DFT results

Rh4 cluster on Ir(111) (no reaction with the surface) was studied in RPBE (remark: the same calculation in r2SCAN+rVV10 missed its lab check; a larger cell may hold a lower, longer shape), where its energy of the heaped or upright form less the flat-lying form equals 0.91 eV.
Ta_3 on α-Al2O3(0001) with 15.3 μ-OH per nm² (hydroxylated surface) (no reaction with the surface) was studied in r²SCAN+rVV10 (remark: this method missed its lab check; rests on an intact structure that is metastable against reacting with the surface), where its energy of the heaped or upright form less the flat-lying form equals -0.20 eV.
Within rev-vdW-DF2, a cluster of 3 In atoms on the bare monoclinic HfO2(-111) surface (no reaction with the surface) (remark: the same calculation in r2SCAN+rVV10 missed its lab check; the heaped form may be barely stable, or a saddle) is found to have an energy of the heaped or upright form less the flat-lying form of 0.52 eV.
an adsorbed silver cluster of 2 atoms on clean TiN(100) (no reaction with the surface) was studied in GGA-PBEsol (remark: the same calculation in r2SCAN+rVV10 missed its lab check), where its energy of the heaped or upright form less the flat-lying form equals 0.17 eV.